Compound  Symmetry  Functional  Remark  net spin moment [μB/atom]
BiTa8V7O40  Cm  r2SCANh  -  0.00
CoZr2PTe2  R-3m  r²SCAN  -  0.00
Ba4PtCu3  Amm2  r²SCAN  -  0.00
Hf2NbCo3  R-3m  r²SCAN  -  0.00
HfGeO4  I41/amd  HSE  -  0.00
SmTiO2N  Pmn21  r²SCAN  4f moments left out  0.00
CsRh4Pd6Zn4As4  Cmmm  r2SCAN+rVV10  -  0.00
Mg4Ta3Mo6Ga2C6  C2/m  r²SCAN  -  0.00
MgZn2F6  P42/mnm  GGA-PBEsol  -  0.00
Ti2Ru3Ga2  I4/mmm  SCAN  -  0.00
Ce4NiSb4  P-43m  r²SCAN  the magnetic order is undecided  0.43
MoOsC  P63mc  r²SCAN  -  0.00